Computed values

TiCo (Pm-3m), neutral vacancy on the Ti sublattice, reconstructed geometry, one Co leaves its site to form an antisite Co_Ti, μ_Ti = μ(pure Ti) by r2SCAN (remark: not checked against measurements; run without spin, though r2SCAN and PBEsol would make the crystal ferromagnetic; the whole cell distorts around the lone vacancy, so it may depend much on the cell's size) → formation energy 1.05 eV